Computed values

compound; space group; functional; result
C2H12ClNNa2O8P2; P21/m; r²SCAN+rVV10; "zz component of the P electric-field-gradient tensor in its principal axis system 3.72 ×10²¹ V/m²; EFG asymmetry (P) 0.72; zz component of the N electric-field-gradient tensor in its principal axis system 2.90 ×10²¹ V/m²; EFG asymmetry (N) 0.00; magnitude of the N quadrupole coupling constant 1.43 MHz; position of the highest-frequency peak in the nitrogen NQR spectrum 1.08 MHz"
Sc-Fe-Ru compound Sc4FeRu3; I4/mmm; r²SCAN; bulk resistivity times mean free path along the axis where the product is largest 25.3 ×10⁻¹⁶ Ω m²
EuCa2SbBr3; P4/mmm; r²SCAN+rVV10 shifted to the HSE06 gap; "ordinary refractive index at 589 nm 2.11; refractive index for 589 nm light polarised parallel to the c-axis 2.14"
TiCaTeO6; P-31c; r²SCAN; CBM effective mass 1.30 mₑ